Simulation summary

## Si_Hf near the a-HfO2/a-SiO2 interface, 0.3 Å from interface 2 in a-HfO2, coordinated by 7 O
HISS results
remark: one site in one model; a metastable level in HSE06; the glass itself may hold the carrier; not converged with the cell's size; the same calculation in HSE06 missed its lab check
ε(+1/0) − E_VBM, a-HfO2: 0.92 eV
ε(0/-1) − E_VBM, a-HfO2: 6.06 eV